Computed values

## rhombohedral RbBrCl$_2$ [R$\bar{3}$m]
PBE0 results
computed band gap: 4.47 eV

## hexagonal Ti$_3$Mo$_3$Ge$_2$Si [P$\bar{6}$2m]
MS-PBEl results
volume: 15.4 Å³ per atom

## tetragonal BeZn$_3$S$_4$ [I$\bar{4}$2m]
DFT (PBEsol) results
mean electron effective mass: 0.22 electron masses

## orthorhombic Ga$_2$O$_3$ [Pbcn], (100) biaxial strain, ε = -1%
DFT (r2SCAN) results
lattice constant a: 7.433 Å
lattice constant b: 4.946 Å
lattice constant c: 5.059 Å
density: 6.693 g/cm³
mean distance to the nearest neighbour: 1.925 Å
shortest distance from O to its first shell of neighbours: 1.920 Å
experiment: unstrained Ga2O3 (α (corundum type), R-3c): density = 6.4762 g/cm³ (297 K, X-ray density)

## cubic Mg$_4$AgPt$_3$Sb$_4$ [P$\bar{4}$3m]
DFT (r2SCAN) results
remark: doubtful
density of states within about 0.4 eV of the Fermi level: 0.292 states/eV per atom
energy of mixing from MgPtSb and MgAgSb in the F-43m structure: -11.06 meV/atom

## Zn2Ge2Bi3As [C2], on the lattice of Zn2Sn2Bi3As
DFT (r2SCAN) results
computed band gap: 0.00 eV

## triclinic AgCuCdSnSeS$_3$ [P1], (010) biaxial strain, ε = -1.5%
PET-MAD-S 1.6 (machine-learned potential) results
volume: 23.3 Å³ per atom

## hexagonal Sc$_3$CoAl$_3$Ge$_2$ [P$\bar{6}$2m], +1.5% biaxial (10$\bar{1}$0) strain at constant perpendicular cell length
DFT (r2SCAN) results
density of states within about 0.2 eV of the Fermi level: 0.304 states/eV per atom
energy relative to the unstrained cell: 6.250 meV/atom
mean in-plane stress, positive in tension: 3.818 GPa

## rhombohedral MgCdO$_2$ [R$\bar{3}$m], +2.4% biaxial (0001) strain at constant perpendicular cell length
DFT (r2SCAN) results
energy relative to the unstrained cell: 13.04 meV/atom
mean in-plane stress, positive in tension: 7.697 GPa

## tetragonal Ru$_2$Rh$_4$In$_5$Ga [I4mm], +3% strain along [110], no Poisson relaxation
DFT (PBEsol) results
remark: without LO-TO splitting
highest zone-center phonon frequency: 219 cm⁻¹

## rhombohedral In$_3$Al$_2$P$_2$As$_3$ [R3m]
PET-OMat-S+D3(BJ) (machine-learned potential) results
volume: 25.0 Å³ per atom

## tetragonal Sr$_2$SF$_2$ [I4/mmm]
DFT (r2SCAN) results
static dielectric constant: 12.4

## γ-CsPbI3 [Pnma], +1% biaxial strain in the (001) plane, other dimensions held
MACE-MPA-0 (machine-learned potential) results
lowest optical phonon at the zone centre (negative if imaginary): 13.85 cm⁻¹

## GaAlSi₂O₆ [#157]
MACE-MPA-0+D3(BJ) (machine-learned potential) results
transverse speed of sound in a polycrystal: 4.533 km/s
elastic Debye temperature: 668.6 K

## triclinic KGaGeBrCl$_5$ [P1]
DFT-LDA results
remark: doubtful: it relaxed to a cell whose proportions differ from the given one's by over 8%
formation energy: -1.35 eV per atom

## hexagonal Hf$_6$NiAl$_2$ [P$\bar{6}$2m]
optB86b-vdW results
remark: doubtful: it includes the strain energy of another functional's geometry
formation energy: -0.34 eV per atom